{"compound": "Mo2Se3Te", "space_group": "Pm, No. 6", "method": "optB88-vdW", "DOS within ~0.4 eV of EF [states/eV per atom]": 0.319}
{"compound": "LuSe3", "space_group": "Cmcm", "system": "on the lattice of ScSe3", "method": "rev-vdW-DF2", "computed band-gap energy [eV]": 0.00}
{"compound": "Fe3Sn", "space_group": "P63/mmc, No. 194", "experiment": "ordered moment 2.27 μB (D0_19, for Fe, 77 K)", "method": "DFT-LDA", "DOS within ~0.2 eV of EF [states/eV per atom]": 0.822, "spin polarization near EF [%]": -32.07, "maximum site-projected spin moment [μB]": 2.092}
{"compound": "Cd3PbSe2Te2", "space_group": "Fmm2, No. 42", "method": "r2SCAN meta-GGA", "harmonic mean of the directional hole effective masses [m_e]": 0.782}